First-principles data

* pristine (111) facet of Al, ordered monolayer of the thiol C12H26S (R-SH → RS* + ½ H2, R = dodecyl): rev-vdW-DF2 (remark: not checked against measurements; a thicker slab binds a little more weakly; a small difference, which magnifies errors) reaction energy per additional molecule as coverage goes from 3.63 to 4.15 nm⁻² (negative if favourable) -2.1 eV, reaction energy per additional molecule as coverage goes from 4.15 to 4.84 nm⁻² (negative if favourable) -1.6 eV
* pristine TiN(100), ordered monolayer of the carboxylic acid C19H38O2 (R-COOH → RCOO* + ½ H2, R = octadecyl): r2SCAN+rVV10 on rev-vdW-DF2 geometries (remark: not checked against measurements; a small difference, which magnifies errors) reaction energy per additional molecule as coverage goes from 3.20 to 3.74 nm⁻² (negative if favourable) -4.8 eV, reaction energy per additional molecule as coverage goes from 3.74 to 4.48 nm⁻² (negative if favourable) -4.1 eV
* pristine (100) facet of Cu, ordered monolayer of the amine C6H7N (R-NH2 → RNH2*, R = phenyl): r2SCAN+rVV10 on rev-vdW-DF2 geometries (remark: not checked against measurements; a small difference, which magnifies errors; at one density or more, not every molecule is bonded to the surface) reaction energy per additional molecule as coverage goes from 3.94 to 4.51 nm⁻² (negative if favourable) -1.0 eV, reaction energy per additional molecule as coverage goes from 4.51 to 5.26 nm⁻² (negative if favourable) -0.1 eV
* clean rutile SnO2 (110) surface, ordered monolayer of the phosphonic acid C11H23O3P (R-PO(OH)2 → RPO3H* + H*, R = undec-10-enyl, H* on a surface anion): BEEF-vdW on rev-vdW-DF2 geometries (remark: not checked against measurements; sensitive to the slab's thickness; a small difference, which magnifies errors; at one density or more, a proton has passed between the heads, so the equation gives their average form; at one density or more, protons moved, so the layer isn't quite the equation's product) reaction energy per additional molecule as coverage goes from 2.33 to 3.11 nm⁻² (negative if favourable) -2.4 eV
* pristine (0001) facet of Co, ordered monolayer of the phosphonic acid C10H6F17O3P (R-PO(OH)2 → RPO3H* + ½ H2, R = 1H,1H,2H,2H-perfluorodecyl): r2SCAN+rVV10 on rev-vdW-DF2 geometries (remark: not checked against measurements; a small difference, which magnifies errors) reaction energy per additional molecule as coverage goes from 2.72 to 3.17 nm⁻² (negative if favourable) -5.4 eV, reaction energy per additional molecule as coverage goes from 3.17 to 3.81 nm⁻² (negative if favourable) -3.5 eV
* clean rutile GeO2 (110) surface, ordered monolayer of the sulfonic acid C6H6O3S (R-SO3H → RSO3* + H*, R = phenyl, H* on a surface anion): rev-vdW-DF2 (remark: not checked against measurements; sensitive to the slab's thickness; a small difference, which magnifies errors) reaction energy per additional molecule as coverage goes from 2.80 to 3.74 nm⁻² (negative if favourable) -1.4 eV
* pristine (111) facet of Rh, ordered monolayer of the carboxylic acid C7H6O2 (R-COOH → RCOO* + ½ H2, R = phenyl): rev-vdW-DF2 (remark: not checked against measurements; a small difference, which magnifies errors) reaction energy per additional molecule as coverage goes from 3.22 to 4.02 nm⁻² (negative if favourable) -1.6 eV, reaction energy per additional molecule as coverage goes from 4.02 to 4.60 nm⁻² (negative if favourable) -1.0 eV
* pristine AlN(10-10), ordered monolayer of the alcohol C10H5F17O (R-OH → RO* + H*, R = 1H,1H,2H,2H-perfluorodecyl, H* on a surface anion): optB88-vdW on rev-vdW-DF2 geometries (remark: not checked against measurements; a small difference, which magnifies errors) reaction energy per additional molecule as coverage goes from 2.16 to 2.59 nm⁻² (negative if favourable) -4.3 eV, reaction energy per additional molecule as coverage goes from 2.59 to 3.24 nm⁻² (negative if favourable) -4.0 eV
* adsorbate-free β-phase Ga2O3(010), ordered monolayer of the thiol C18H38S (R-SH → RS* + H*, R = octadecyl, H* on a surface anion): rev-vdW-DF2 (remark: not checked against measurements; the uncoated surface has a lower, rebuilt form; a small difference, which magnifies errors; at one density or more, includes a rearrangement of the surface) reaction energy per additional molecule as coverage goes from 1.46 to 2.91 nm⁻² (negative if favourable) -3.3 eV
* pristine NiAl(110), ordered monolayer of the phosphonic acid C12H27O3P (R-PO(OH)2 → RPO3* + H2, R = dodecyl): optB88-vdW on rev-vdW-DF2 geometries (remark: not checked against measurements; a small difference, which magnifies errors; at one density or more, the molecules pull a cation off the surface, and may etch it) reaction energy per additional molecule as coverage goes from 3.46 to 4.33 nm⁻² (negative if favourable) -0.7 eV
* bare rutile TiO2(110), ordered monolayer of the phosphonic acid C4H11O3P (R-PO(OH)2 → RPO3H* + H*, R = butyl, H* on a surface anion): BEEF-vdW on rev-vdW-DF2 geometries (remark: not checked against measurements; sensitive to the slab's thickness; a small difference, which magnifies errors; at one density or more, not every molecule is bonded to the surface; at one density or more, protons moved, so the layer isn't quite the equation's product) reaction energy per additional molecule as coverage goes from 3.49 to 5.23 nm⁻² (negative if favourable) -0.6 eV
* Si(110), with one H on each top Si atom, ordered monolayer of the alkene C10H20 (Si-H* + R-CH=CH2 → Si-CH2CH2R*, R = octyl): BEEF-vdW on rev-vdW-DF2 geometries (remark: not checked against measurements; a small difference, which magnifies errors) reaction energy per additional molecule as coverage goes from 3.19 to 4.79 nm⁻² (negative if favourable) -1.5 eV
* bare TiC(100), ordered monolayer of the amine C12H27N (R-NH2 → RNH2*, R = dodecyl): optB88-vdW on rev-vdW-DF2 geometries (remark: not checked against measurements; a small difference, which magnifies errors) reaction energy per additional molecule as coverage goes from 3.57 to 4.29 nm⁻² (negative if favourable) -1.8 eV, reaction energy per additional molecule as coverage goes from 4.29 to 5.36 nm⁻² (negative if favourable) -2.0 eV
* bare monoclinic ZrO2(001) substrate, ordered monolayer of the alcohol C4H10O (R-OH → RO* + H*, R = butyl, H* on a surface anion): rev-vdW-DF2 (remark: not checked against measurements; the surface may rebuild to a lower form; a small difference, which magnifies errors) reaction energy per additional molecule as coverage goes from 2.48 to 3.73 nm⁻² (negative if favourable) -2.1 eV
* pristine (110) facet of W, ordered monolayer of the phosphonic acid C6H7O3P (R-PO(OH)2 → RPO3H* + ½ H2, R = phenyl): rev-vdW-DF2 (remark: not checked against measurements; a small difference, which magnifies errors; at one density or more, a ring has leant over, and binds through its carbons; at one density or more, a proton has passed between the heads, so the equation gives their average form) reaction energy per additional molecule as coverage goes from 3.54 to 4.04 nm⁻² (negative if favourable) -4.7 eV, reaction energy per additional molecule as coverage goes from 4.04 to 4.72 nm⁻² (negative if favourable) -3.1 eV
* 4H-polytype SiC(0001) with every topmost Si atom bearing one OH, ordered monolayer of the silanetriol C10H7F17O3Si (O-H* + R-Si(OH)3 → O-Si(OH)2R* + H2O, R = 1H,1H,2H,2H-perfluorodecyl): rev-vdW-DF2 (remark: not checked against measurements; on the hexagonally stacked one of this polytype's two terraces; the silanes aren't cross-linked; a small difference, which magnifies errors; at one density or more, the reference surface relaxed to a lower form) reaction energy per additional molecule as coverage goes from 2.44 to 3.05 nm⁻² (negative if favourable) -0.5 eV, reaction energy per additional molecule as coverage goes from 3.05 to 3.49 nm⁻² (negative if favourable) -0.6 eV
* pristine (111) facet of Ag, ordered monolayer of the phosphonic acid C12H27O3P (R-PO(OH)2 → RPO3* + H2, R = dodecyl): rev-vdW-DF2 (remark: not checked against measurements; a small difference, which magnifies errors) reaction energy per additional molecule as coverage goes from 3.47 to 3.97 nm⁻² (negative if favourable) 0.6 eV, reaction energy per additional molecule as coverage goes from 3.97 to 4.63 nm⁻² (negative if favourable) 0.3 eV
* hydroxylated wurtzite ZnO(0001), with 5.6 bridging OH per nm², ordered monolayer of the aminosilane C8H21NSi (O-H* + R-SiMe2(NMe2) → O-SiMe2R* + HNMe2, R = butyl): rev-vdW-DF2 (remark: not checked against measurements; the polar slab has an unscreened field; a small difference, which magnifies errors) reaction energy per additional molecule as coverage goes from 2.22 to 2.77 nm⁻² (negative if favourable) -1.3 eV
* pristine (111) facet of Au, ordered monolayer of the carboxylic acid C7H6O2 (R-COOH → RCOO* + ½ H2, R = phenyl): BEEF-vdW on rev-vdW-DF2 geometries (remark: not checked against measurements; without the herringbone reconstruction; a small difference, which magnifies errors) reaction energy per additional molecule as coverage goes from 3.43 to 3.92 nm⁻² (negative if favourable) 0.2 eV, reaction energy per additional molecule as coverage goes from 3.92 to 4.58 nm⁻² (negative if favourable) -0.5 eV
* pristine MgO(100), ordered monolayer of the thiol C8H18S (R-SH → RS* + H*, R = octyl, H* on a surface anion): rev-vdW-DF2 (remark: not checked against measurements; a small difference, which magnifies errors; at one density or more, protons moved, so the layer isn't quite the equation's product) reaction energy per additional molecule as coverage goes from 3.25 to 3.79 nm⁻² (negative if favourable) -0.7 eV, reaction energy per additional molecule as coverage goes from 3.79 to 4.55 nm⁻² (negative if favourable) -1.7 eV
* bare Ni(111), ordered monolayer of the alcohol C10H5F17O (R-OH → RO* + ½ H2, R = 1H,1H,2H,2H-perfluorodecyl): BEEF-vdW on rev-vdW-DF2 geometries (remark: not checked against measurements; a small difference, which magnifies errors) reaction energy per additional molecule as coverage goes from 2.40 to 2.75 nm⁻² (negative if favourable) -1.2 eV, reaction energy per additional molecule as coverage goes from 2.75 to 3.21 nm⁻² (negative if favourable) -0.4 eV
* pristine GaN(10-10), ordered monolayer of the carboxylic acid C11H5F17O2 (R-COOH → RCOO* + H*, R = 1H,1H,2H,2H-perfluorodecyl, H* on a surface anion): optB88-vdW on rev-vdW-DF2 geometries (remark: not checked against measurements; a small difference, which magnifies errors) reaction energy per additional molecule as coverage goes from 2.03 to 2.43 nm⁻² (negative if favourable) -4.6 eV, reaction energy per additional molecule as coverage goes from 2.43 to 3.04 nm⁻² (negative if favourable) -5.5 eV